crystal & case & method & remark & result \\
\hline
gas-phase reaction HF + cyclo[OSiH2OSiH2] → HOSiH2OSiH2F & second reactant: a molecular model of a siloxane ring of two Si; surface modeled: silica & ωB97X-D3(BJ) & - & H-F distance (reacting bond in the first reactant) 0.93 Å; H-F Mayer bond order (reacting bond in the first reactant) 0.97; Si-O distance (reacting bond in the second reactant) 1.68 Å; Si-O Mayer bond order (reacting bond in the second reactant) 1.06; Hirshfeld charge on the Si at the reaction site in the second reactant 0.5 e \\
the reactant complex of the gas-phase protolysis NbF5 + CH3CH(CH3)OH → Nb(CH3CH(CH3)O)F4 + HF & singlet & ωB97X-D3(BJ) & - & H-F distance (bond that the reaction forms) 2.36 Å; H-F Mayer bond order (bond that the reaction forms) 0.00 \\
MoO$_2$F$_2$ + HI → MoO$_2$FI + HF protolysis transition state in the gas phase & S = 0 pathway & ωB97X-D3(BJ) & - & H-F distance (forming bond) 1.37 Å; H-F Mayer bond order (forming bond) 0.22 \\
the product complex of the gas-phase protolysis WF6 + H2O2 → W(OOH)F5 + HF & singlet & ωB97X-D3(BJ) & - & H-F distance (bond that the reaction forms) 0.94 Å; H-F Mayer bond order (bond that the reaction forms) 0.91 \\
transition state of the gas-phase reaction MoOF4 + Si(OH)2(OSiH3)2 → MoO(OSi(OH)(OSiH3)2)F3 + HF & singlet path; second reactant: a molecular model of a geminal silanol; surface modeled: silica & ωB97X-V & - & H-F distance (forming bond) 1.20 Å; H-F Mayer bond order (forming bond) 0.43 \\
transition structure for the gas-phase conversion of HF and SiH(NH$_2$)$_3$ into H$_2$ and SiF(NH$_2$)$_3$ & singlet path; second reactant: a molecular model of a hydride on nitride; surface modeled: silicon nitride & ωB97X-D3(BJ) & - & H-F distance (breaking bond) 1.22 Å; H-F Mayer bond order (breaking bond) 0.35; Si-H distance (breaking bond) 1.70 Å; Si-H Mayer bond order (breaking bond) 0.47; H-H distance (forming bond) 0.96 Å; H-H Mayer bond order (forming bond) 0.47 \\
product complex in the MoO$_2$(SiCl$_3$)F + HF silylation channel of the gas-phase MoO$_2$F$_2$ + SiHCl$_3$ reaction & in the singlet electronic state & ωB97X-D3(BJ) & - & H-F distance (bond that the reaction forms) 0.95 Å; H-F Mayer bond order (bond that the reaction forms) 0.87 \\
NbF$_5$ + HCOOH → Nb(HCOO)F$_4$ + HF protolysis transition state in the gas phase & S = 0 pathway & ωB97X-D3(BJ) & - & H-F distance (forming bond) 0.97 Å; H-F Mayer bond order (forming bond) 0.84 \\
reactant complex for HF + cyclo[OSiH$_2$OSiH$_2$] → HOSiH$_2$OSiH$_2$F in the gas phase & singlet; second reactant: a molecular model of a siloxane ring of two Si; surface modeled: silica & ωB97X-D3(BJ) & - & H-F distance (bond that the reaction breaks) 0.95 Å; H-F Mayer bond order (bond that the reaction breaks) 0.95; Si-O distance (bond that the reaction breaks) 1.69 Å; Si-O Mayer bond order (bond that the reaction breaks) 0.97; H-O distance (bond that the reaction forms) 1.67 Å; H-O Mayer bond order (bond that the reaction forms) 0.09 \\
the transition state of the gas-phase reaction WF6 + Si(NH2)4 → W(NHSi(NH2)3)F5 + HF & singlet path; second reactant: a molecular model of an amino group; surface modeled: silicon nitride & ωB97X-D3(BJ) & another of the model's groups binds in the highest saddle, which may lie too low & H-F distance (forming bond) 1.12 Å; H-F Mayer bond order (forming bond) 0.54 \\
the transition state of the gas-phase protolysis HfF4 + HCOOH → Hf(HCOO)F3 + HF & singlet path & ωB97X-D3(BJ) & - & H-F distance (forming bond) 0.99 Å; H-F Mayer bond order (forming bond) 0.77 \\
entrance-channel complex of the gas-phase InF$_3$ + CH$_3$OH → In(CH$_3$O)F$_2$ + HF protolysis & in the singlet electronic state & ωB97X-D3(BJ) & - & H-F distance (bond that the reaction forms) 2.60 Å; H-F Mayer bond order (bond that the reaction forms) 0.00 \\
initial complex formed between MoOF₄ and HCOOH in the gas phase before protolytic cleavage to MoO(HCOO)F₃ and HF & singlet & ωB97X-D3(BJ) & - & H-F distance (bond that the reaction forms) 1.73 Å; H-F Mayer bond order (bond that the reaction forms) 0.06 \\
gas-phase reaction MoOF4 + B(OH)(OSiH3)2 → MoO(OB(OSiH3)2)F3 + HF & second reactant: a molecular model of boron's hydroxyl; surface modeled: silica & ωB97X-D3(BJ) & - & H-F distance (new bond in the second product) 0.93 Å; H-F Mayer bond order (new bond in the second product) 0.97 \\
the product complex of the gas-phase protolysis HfF4 + HI → HfF3I + HF & singlet & ωB97X-D3(BJ) & - & H-F distance (bond that the reaction forms) 0.95 Å; H-F Mayer bond order (bond that the reaction forms) 0.87 \\
gas-phase conversion of MoO$_2$F$_2$ to MoO$_2$(SiHCl$_2$)F via silylation by SiH$_2$Cl$_2$ with release of HF & - & ωB97X-D3(BJ) & - & H-F distance (new bond in the second product) 0.93 Å; H-F Mayer bond order (new bond in the second product) 0.97 \\
reactant-side complex in the gas-phase protolytic ligand exchange AlF₃ + (CH₃)₂NNH₂ → Al(CH₃N(CH₃)NH)F₂ + HF & singlet & ωB97X-D3(BJ) & - & H-F distance (bond that the reaction forms) 2.55 Å; H-F Mayer bond order (bond that the reaction forms) 0.00 \\
gas-phase reaction HF + Si(OH)3(Si(OH)3) → SiH(OH)3 + SiF(OH)3 & second reactant: a molecular model of an oxygen vacancy, which is an Si-Si bond; surface modeled: silica & ωB97X-D3(BJ) & - & H-F distance (reacting bond in the first reactant) 0.93 Å; H-F Mayer bond order (reacting bond in the first reactant) 0.97; Si-Si distance (reacting bond in the second reactant) 2.32 Å; Si-Si Mayer bond order (reacting bond in the second reactant) 0.88; Hirshfeld charge on the Si at the reaction site in the second reactant 0.42 e \\
product complex of the gas-phase reaction WF6 + Si(OH)2(OSiH3)2 → W(OSi(OH)(OSiH3)2)F5 + HF & singlet; second reactant: a molecular model of a geminal silanol; surface modeled: silica & ωB97X-D3(BJ) & - & H-F distance (bond that the reaction forms) 0.94 Å; H-F Mayer bond order (bond that the reaction forms) 0.92 \\
protolysis transition state (WF$_6$ + (CH$_3$)$_3$CNH$_2$ → W((CH$_3$)$_3$CNH)F$_5$ + HF, gas phase) & S = 0 pathway & ωB97X-D3(BJ) & - & H-F distance (forming bond) 1.02 Å; H-F Mayer bond order (forming bond) 0.72 \\
GaF$_3$ + HCl → GaClF$_2$ + HF protolysis transition state in the gas phase & S = 0 pathway & ωB97X-D3(BJ) & - & H-F distance (forming bond) 1.35 Å; H-F Mayer bond order (forming bond) 0.25 \\
IrF$_6$·(CH$_3$)$_3$CNH$_2$ adduct preceding gas-phase protolysis to Ir((CH$_3$)$_3$CNH)F$_5$ and HF & spin quartet & ωB97X-D3(BJ) & - & H-F distance (bond that the reaction forms) 1.60 Å; H-F Mayer bond order (bond that the reaction forms) 0.13 \\
entrance-channel complex of the gas-phase NbF$_5$ + HCOOH → Nb(HCOO)F$_4$ + HF protolysis & in the singlet electronic state & ωB97X-D3(BJ) & - & H-F distance (bond that the reaction forms) 1.64 Å; H-F Mayer bond order (bond that the reaction forms) 0.09 \\
product complex in the MoO$_2$(SiHCl$_2$)F + HF silylation channel of the gas-phase MoO$_2$F$_2$ + SiH$_2$Cl$_2$ reaction & in the singlet electronic state & ωB97X-D3(BJ) & - & H-F distance (bond that the reaction forms) 0.95 Å; H-F Mayer bond order (bond that the reaction forms) 0.87 \\